Computed values

r²SCAN+rVV10 run on a 3-atom Zn cluster on bare TaC(100), lowest flat-lying form finished: closest Zn···Zn contact within the cluster = 2.43 angstrom, shortest bond length to surface C = 2.07 angstrom, Bader charge transfer from the cluster to the support (positive when the cluster loses electrons) = 0.31 e, Hirshfeld-partitioned net spin moment on the supported cluster = 0.0 Bohr magnetons, adhesion energy relative to the free cluster frozen in its supported geometry (positive = bound) = 3.67 eV